First-principles data

Compound	Space group	System	Method	Remark	ΔHf [eV/atom]
tetragonal Ag3 Al3 Co2	P4/mmm, No. 123	-	r²SCAN	doubtful	-0.02
Na3NiO2	P42/mnm	spins ferromagnetic	mBEEF	doubtful: it includes the strain energy of another functional's geometry	-1.25
trigonal Cd1 Hg7 S6 Se2	P3m1, No. 156	-	LDA	doubtful: it includes the strain energy of another functional's geometry	-0.30
cubic As1 Rb3 S4	I-43m, No. 217	-	LDA	-	-0.94
tetragonal Ag1 Ni1 Ti4	P4/mmm, No. 123	-	rev-vdW-DF2	doubtful: it includes the strain energy of another functional's geometry	-0.20
monoclinic Au2 Se2 Si1 Te2 Zn1	C2, No. 5	-	r²SCAN	-	-0.23
orthorhombic Co5 Cu1 Ti6	Immm, No. 71	-	MACE-MPA-0 (machine-learned potential)	-	-0.33
rhombohedral Mo3 Sn2 V3	R-3, No. 148	-	SevenNet-l3i5 (machine-learned potential)	-	-0.07
tetragonal F2 I4 Pb1 Rb2	I4/mmm, No. 139	-	HSE06	-	-1.40
rhombohedral Fe4 Ga1 Hf3	R-3m, No. 166	-	vdW-DF2	-	-0.30
monoclinic Al1 N4 Sc1 Y2	C2/m, No. 12	-	PBEsol	-	-1.64
tetragonal Lu1 O4 Ta1	I41/amd, No. 141	-	vdW-DF-C09	doubtful: it includes the strain energy of another functional's geometry	-3.31
orthorhombic Cs2 Si1 Zn1	Cmcm, No. 63	-	HSE06	doubtful: it includes the strain energy of another functional's geometry	0.02
SrAg2Te2	C2/c	-	LDA	doubtful: it includes the strain energy of another functional's geometry	-0.57
Sc5Pt4Sn	P4/mmm	-	PBEsol	-	-1.08
orthorhombic Al6 Co2 Ir1 Rh2 Ru1	Pmm2, No. 25	-	r²SCAN+rVV10	-	-0.87
tetragonal Ba1 La1 N1	P4/nmm, No. 129	-	MS-B86bl	doubtful: it includes the strain energy of another functional's geometry	-0.69
CuSeF	C2/m	-	rVV10	-	-0.73
D022-MgAl3	I4/mmm, No. 139	-	RPA@r²SCAN	-	-0.01
GaBSi4Sb2	I-4	-	r²SCAN	-	0.14
Sr3VN3	Cmcm	-	MACE-MPA-0 (machine-learned potential)	-	-0.90
trigonal ordered In0.5Ga0.5As	P3m1, No. 156	-	OFR2	-	-0.31
monoclinic C1 Ge4 Si4 Sn1	Cm, No. 8	-	vdW-DF3-opt1	doubtful: it includes the strain energy of another functional's geometry	0.19
tetragonal As3 Mg2 Rb1 Zn2	P-4m2, No. 115	-	WC	doubtful: it includes the strain energy of another functional's geometry	-0.47
cubic Si1 Te2	Pa-3, No. 205	-	LDA+SOC	-	0.14
monoclinic Ag1 Co3 Nb1 Ni1	Cm, No. 8	Cm configuration, 33% heteroatomic pairs	PBEsol	-	-0.05
hexagonal Co5 Sc1	P6/mmm, No. 191	-	vdW-DF-C09	doubtful: it includes the strain energy of another functional's geometry	-0.09
orthorhombic Fe3 Mn1 Ni5 Pd1	Pmm2, No. 25	-	LDA	doubtful: it includes the strain energy of another functional's geometry	0.04
Ti4FeCo3	I4/mmm	I4/mmm order with 50% unlike pairs	r²SCAN	doubtful: it includes the strain energy of another functional's geometry	-0.37
Ti2Mo2Ru	I4/mmm	-	MACE-MPA-0 (machine-learned potential)	-	-0.41
ZrScTi2Ni8Zn4	I4/mmm	-	PET-OMat-S (machine-learned potential)	-	-0.41
orthorhombic Al3 Cu4	Immm, No. 71	-	r²SCAN	-	-0.18